| Compound | Space group | Functional | Result |
|---|---|---|---|
| Nb3GaBi6O18 | P1 | r2SCAN + SOC | spin splitting ΔE_VB 9 meV; conduction-band spin splitting 65 meV; k-linear conduction-band spin-splitting coefficient 0.42 eV Å |
| Ba3Zn2In4 | C2/m | r2SCAN meta-GGA | plasma energy 1.81 eV; rms Fermi velocity ⟨v_F²⟩^(1/2) 4.52 ×10⁵ m/s; product of resistivity and mean free path 78.3 ×10⁻¹⁶ Ω m²; lowest plasma frequency ω_p 1.47 eV; max. plasma freq. 2.02 eV; ρλ product along the best axis 66.2 ×10⁻¹⁶ Ω m² |
| Ti3PdN | I4/mcm | r2SCAN meta-GGA | formation energy from the elements -1.1 eV per atom |
| Rh2PdNa2Se6 | C2/m | r2SCAN shifted to the HSE06 gap | theoretical energy difference ΔE (absorption onset minus band gap) 0.26 eV; E_onset (direct absorption, α = 10/μm) 1.44 eV; optical absorption coefficient for vertical transitions at a wavelength of 589 nm 43 per μm; ideal solar conversion efficiency of a 0.5 micron thick PV cell without phonon-assisted absorption 25.1 % |